formula	case	functional	remark	electronic free-energy difference ΔF from the AbA BcB configuration at 3×10¹³ electrons/cm² [meV per unit cell]
parallel bilayer of WS2 on MoS2 midway between AbA BcB and AbA CaC stacking	site letters run upward, anions uppercase, layers constrained to equal in-plane lattice constants, doped between two symmetric gate electrodes, Fermi statistics at 300 K, nuclei fixed	DFT (LDA)	not checked against measurements	18.12